Calculated properties

When Zr4AlC2 (P6_3/mmc) is calculated with DFT (r2SCAN), the mass density is 5.68 g cm⁻³, the energy relative to the most stable decomposition products is 64 meV atom⁻¹, the E_coh per atom is 6.67 eV/atom and the density of states at the Fermi level is 0.35 per eV per atom.

When Mn2SnO6 (Pnma) is calculated with r2SCAN+U, the mass density is 5.38 g cm⁻³ and the energy relative to the most stable decomposition products is 78 meV atom⁻¹.

We ran DFT (r2SCAN) on vanadia (V2O5) (P4_2/mbc) and found that its mass density is 2.94 g cm⁻³, its energy relative to the most stable decomposition products is 21 meV atom⁻¹ and its E_coh per atom is 5.82 eV/atom. When V2O5 (Pmmn) is measured, the cohesive energy is 5.56 eV per atom. When V2O5 (rhombic, Pmmn) is measured, the density is 3.357 g/cm³ (291 K).

We ran r2SCAN+rVV10 on TlCu3S2 (P-3m1) and found that its mass density is 5.77 g cm⁻³, its energy relative to the most stable decomposition products is 56 meV atom⁻¹ and its E_coh per atom is 3.72 eV/atom.

When CaYO2 (R-3m) is calculated with DFT (r2SCAN), the mass density is 4.87 g cm⁻³, the energy relative to the most stable decomposition products is 132 meV atom⁻¹, the E_coh per atom is 6.06 eV/atom and the density of states at the Fermi level is 0.27 per eV per atom.

When SnSi23O48 (C2) is calculated with DFT (r2SCAN), the mass density is 2.76 g cm⁻³ and the E_coh per atom is 6.38 eV/atom.

We ran r2SCAN+rVV10 on CoAlHfTe3 (P-3m1) and found that its mass density is 6.77 g cm⁻³ and its E_coh per atom is 4.37 eV/atom.

When Ta2MoBAs (Cmcm) is calculated with r2SCAN+rVV10, the mass density is 12.37 g cm⁻³, the energy relative to the most stable decomposition products is 93 meV atom⁻¹, the E_coh per atom is 6.93 eV/atom and the density of states at the Fermi level is 0.23 per eV per atom.

When Bi2HgO2S2 (P-4m2) is calculated with DFT (r2SCAN), the mass density is 8.69 g cm⁻³, the energy relative to the most stable decomposition products is 16 meV atom⁻¹ and the E_coh per atom is 3.18 eV/atom.

We ran r2SCAN+rVV10 on Co3IrGe3Sb6Se3 (R-3) and found that its mass density is 7.61 g cm⁻³, its energy relative to the most stable decomposition products is 54 meV atom⁻¹ and its E_coh per atom is 3.98 eV/atom.

When K24Ir8O33 (Fmm2) is calculated with DFT (r2SCAN), the mass density is 4.36 g cm⁻³, the energy relative to the most stable decomposition products is 6 meV atom⁻¹ and the E_coh per atom is 4.01 eV/atom.

We ran DFT (r2SCAN) on ThTiO4 (I4_1/a) and found that its mass density is 7.27 g cm⁻³, its energy relative to the most stable decomposition products is 17 meV atom⁻¹ and its E_coh per atom is 7.41 eV/atom.

When Sc2O2Se (Pnma) is calculated with DFT (r2SCAN), the mass density is 4.31 g cm⁻³, the energy relative to the most stable decomposition products is -7 meV atom⁻¹ and the E_coh per atom is 6.49 eV/atom.

When CdGaSbTe (R3m) is calculated with r2SCAN+rVV10, the mass density is 5.72 g cm⁻³ and the E_coh per atom is 2.73 eV/atom.

When SrYAgS3 (C2/m) is calculated with DFT (r2SCAN), the mass density is 4.52 g cm⁻³, the energy relative to the most stable decomposition products is 4 meV atom⁻¹ and the E_coh per atom is 4.82 eV/atom.

We ran r2SCAN+U on Au2TiWO6 (C2) and found that its mass density is 8.08 g cm⁻³.